Calculated properties

Task: estimate the DFT-PBEsol result for the V$_\text{As}^{0}$ defect (4-fold site) in rhombohedral As$_{3}$Be$_{4}$Na (R$\bar{3}$m) (32 atoms per supercell).
Answer: net spin moment of the cell 0.998 μB and largest spin moment on one atom 0.148 μB

Q: What does DFT-PBEsol give for the (010) surface of Ga5AlN3Sb3 (Cm) (5.6 Å film)?
A: The surface energy is 0.59 J/m2.

Q: What does PBEsol+DMFT give for tetragonal CaFeMnSi$_{2}$ (I$\bar{4}$m2)?
A: The largest lasting moment of a d shell in the paramagnet is 2.275 μB and the largest instantaneous moment of a d shell is 2.786 μB.

Task: estimate the HISS result for the (010) surface of K2AgVS4 (Fddd) (9.6 Å film).
Answer: ionization energy 5.68 eV